1. B and Y co-doped wurtzite AlN (8.33% and 8.33% of cation sites, respectively), fully relaxed Al40B4Y4N48 supercell, one special quasi-random structure: r²SCAN+rVV10 basal-plane static dielectric constant at fixed strain 9.36, static dielectric constant along c at fixed strain 10.70
2. gas-phase dissociation WCp(CO)(NO) → WCp(CO) + NO: B2GP-PLYP-D3(BJ)//ωB97X-D3(BJ) (remark: not checked against measurements; a ground state's spin is unsure) D_0 4.70 eV
3. zinc-blende gallium phosphide, P_i, energetically preferred configuration in each charge state: r2SCAN meta-GGA (remark: not checked against measurements) trap level Et − Ev (0/+) 0.89 eV, pressure derivative of the (+1/0) level position above the valence-band maximum -10 meV/GPa, pressure derivative of the (+1/0) level depth below the conduction-band minimum -9 meV/GPa
4. scission of CH2CHCH2* into CH2CCH2* and H* on the (011) face of IrSi terminated by Si (axes b < a < c): harmonic transition-state theory on r²SCAN+rVV10//rev-vdW-DF2 (remark: the same calculation in rev-vdW-DF2 missed its lab check on barriers) log10 of the forward rate constant in s⁻¹ at 200 °C 0.5, log10 of the forward rate constant in s⁻¹ at 300 °C 2.7, log10 of the forward rate constant in s⁻¹ at 400 °C 4.3, log10 of the reverse rate constant in s⁻¹ at 300 °C, per site at unit coverages 5.5
5. H2PO4⁻-promoted hydrolytic scission of the Si–N bond of the Si3N4 model cluster Si(OH)3-NH2 in water, explicit solvation by 3 further H2O, 1 mol dm⁻³ etchant, associative mechanism as an alternative to the lowest route found: ωB97M-V/SMD//B3LYP-D4 (remark: this method missed its lab check; ωB97M-V's Si-N barriers are far below those from measured etch rates) Gibbs free energy barrier at 25 °C (largest rise from the reactants or any preceding minimum) 62.9 kJ/mol
6. the aqueous equilibrium [Zn(H2O)6]²⁺ ⇌ [Zn(OH)(H2O)5]⁺ + H⁺: PBE0-D3(BJ)/SMD//B3LYP-D4 with no outer waters and a literature proton hydration energy (remark: the same calculation in ωB97M-V/SMD missed its lab check; the method's mean absolute error on like measurements is 4.1 log units) acid dissociation constant (pKa) at 25 °C 10.6
7. reaction WOCl4(g) + 10 SiH3Cl(g) → WSi2(s) + 7 SiCl2(g) + SiO(g) + 15 H2(g): ωB97M(2) with measured sublimation enthalpies and rev-vdW-DF2's formation energy of the solid (remark: the same calculation in ωB97M-V missed its lab check) enthalpy change of the reaction at 298 K 8.09 eV
8. clean InN (10-10), reaction Be (adatom) + In (top layer) → Be (top layer) + In (adatom) (an adatom's exchange into the top layer), A = 1.61 nm² per surface cell: transition-state theory on rev-vdW-DF2//r²SCAN+rVV10 (remark: not checked against measurements; a carrier lies partly on the slab's underside) log10 of the rate constant in s⁻¹ at 400 °C 7.4, log10 of the rate constant in s⁻¹ at 550 °C 8.4, log10 of the rate constant in s⁻¹ at 700 °C 9.1
9. adsorbed CH2OH on Co/Si-terminated CoSi2(110): RPBE//rev-vdW-DF2 (remark: the same calculation in rev-vdW-DF2 missed its lab check) formation energy taking CH4(g), H2O(g) and H2(g) as reference states 1.57 eV
10. gaseous ZrCpF2, name: (cyclopentadienyl)difluorozirconium: ωB97M-V//ωB97X-D3(BJ) Zr 4d character of the orbital vacated on vertical ionization 71 %, Zr 5s character of the orbital vacated on vertical ionization 20 %, RMS radius of the orbital vacated by vertical ionization 1.6 Å
11. a-In–Ga–Zn–O with cation ratio In:Ga:Zn = 2:2:1, Ga atom (bonded to 4 O; 2.80 Å from the defect) at interstitial H (charge -1; as a hydroxyl; nearest metals In at 2.6 Å, In at 2.6 Å, In at 2.7 Å, Ga at 2.8 Å and In at 2.8 Å): HSE06 on r²SCAN geometries (remark: such values missed their lab check; a learned potential made the glass; it may ionize in a larger cell; metals trap two of the electrons, and in HSE06 such forms are almost never as stable as charge +1) ⁷¹Ga QCC (C_Q) -14.6 MHz
12. gas-phase reaction WCl6 → WCl5 + Cl: RPBE//PBE0-D3(BJ) (remark: spin-orbit coupling is treated only roughly) enthalpy of reaction at 298 K 215.8 kJ/mol